Calculated properties

compound  system  theory  remark  percentage of sites favoring the +1 charge state energetically [%]
O vacancy holding one H in amorphous In-Ta oxide (In:Ta = 5:1)  sample size 6 (sites that can act as electron traps), Fermi level at EC  r2SCAN meta-GGA  a learned potential made the glass; not checked against measurements; single trapped electrons weren't searched, and may be lower in hybrids  100
O vacancy holding one H in amorphous In-Si oxide (In:Si = 14:1)  sample size 9 (sites that can act as electron traps), Fermi level at EC  r2SCAN meta-GGA  a learned potential made the glass; not checked against measurements  100